Simulation summary

GaGeTe (gallium germanium telluride), freestanding sheet / RPBE / valence band maximum below the vacuum level 4.93 eV
CdMgS4Zn2 [P3m1], (11-20) facet, 9.9 Å thick layer / GGA-PBE / valence band maximum below the vacuum level 6.02 eV
Si3N4 (trisilicon tetranitride), (0001)-oriented film, thickness of about 7 Å, with substitution of the outermost N by P / GGA-PBEsol / valence band maximum below the vacuum level 5.83 eV
AlN5Sc4 [Immm], (010) facet, 8.9 Å thick layer / r²SCAN / valence band maximum below the vacuum level 3.78 eV
AlGa5N6 [P31m], (10-10) facet, 4.8 Å thick layer / HSE06@PBE / valence band maximum below the vacuum level 6.43 eV
GaInSSe [P3m1], freestanding sheet, 4 layers thick / DFT-LDA (remark: doubtful) / valence band maximum below the vacuum level 6.12 eV
MoS3SeW [Cm], freestanding sheet, 2 layers thick / vdW-DF-cx (remark: doubtful) / valence band maximum below the vacuum level 5.60 eV
GaAl2PAs2 [Imm2], (010) surface, 18.0 Å film / PBE+SOC / valence band maximum below the vacuum level 5.22 eV
fluorite CdF2 [Fm-3m], (111) surface, 9.5 Å film / PBEsol+D3(BJ) / valence band maximum below the vacuum level 8.33 eV [experiment: CdF2 (Fm-3m): ionisation energy = 11.7 eV (photoemission threshold, Ar-sputtered and annealed surface, UPS)]
Cd3SSeTe [Cm], (010) surface, 8.7 Å film / GGA-PBEsol / valence band maximum below the vacuum level 5.65 eV
CdZnSe2 [P3m1], (11-20) surface, 4.1 Å film / GGA-PBEsol / valence band maximum below the vacuum level 5.98 eV
chalcopyrite silver aluminum ditelluride, (110) facet, 8.8 Å thick layer / DFT-LDA / valence band maximum below the vacuum level 5.51 eV